[r²SCAN] Gd3(BO3)S3 (space group P-1, No. 2), (0 0 1)-oriented surface, terminated by S over S and Gd: tensile surface stress averaged over directions = 2.7 N/m
[r²SCAN with HSE06 band edges] PdTiO4 (space group I41md), interstitial Pd (remark: further charges may be stable): emission width at 300 K (hole capture at charge +3) = 0.42 eV
[HSE] C (carbon) (space group Fd-3m, No. 227), pair made of a substitutional As dopant and a substitutional Mg dopant: binding energy (positive if they attract) (As_C(+1) + Mg_C(0) → As_C–Mg_C(+1)) = 2.70 eV, binding energy (positive if they attract) (As_C(+1) + Mg_C(-1) → As_C–Mg_C(0)) = 2.42 eV, binding energy (positive if they attract) (As_C(+1) + Mg_C(-2) → As_C–Mg_C(-1)) = 2.10 eV
[HSE] alpha-gallium(III) nitride, pair made of Ca replacing Ga and an interstitial H atom: binding energy (positive if they attract) (Fermi level at the valence band's top) = 1.10 eV, binding energy (positive if they attract) (Fermi level at mid-gap) = 1.58 eV, binding energy (positive if they attract) (Fermi level at the conduction band's bottom) = 0.85 eV, binding energy (positive if they attract) (between neutral defects) = 4.29 eV
[r²SCAN] ZnMoN2 (space group P63mc, No. 186), (10-10)-oriented surface, terminated by ZnMoN2 over ZnMoN2: work function = 4.81 eV
[r²SCAN with HSE06 band edges] Ga2S3 (gallium sesquisulfide) (space group Imm2, No. 44), S-site vacancy, on the 2a site, fractional coordinates 0, 0, 0.24: zero phonon line (hole capture at charge -1) = 2.05 eV, relaxation energy (hole capture at charge -1) = 0.59 eV, mean phonon energy (hole capture at charge -1) = 28 meV, lower bound on the Huang Rhys factor (hole capture at charge -1) = 21.3, classical barrier to nonradiative capture (hole capture at charge -1) = 0.91 eV, emission peak if radiative (hole capture at charge -1) = 1.46 eV
[r²SCAN+rVV10 with HSE06 band edges] Ba2TiS4 (space group P21/m, No. 11), Al replacing Ti, in the growth limit that most favours this defect: formation energy with Fermi level in mid gap = 0.12 eV
[r²SCAN+rVV10 with HSE06 band edges] antiperovskite Sr3BiN, Te replacing Bi, in the growth limit that most favours this defect: formation energy with Fermi level in mid gap = -0.23 eV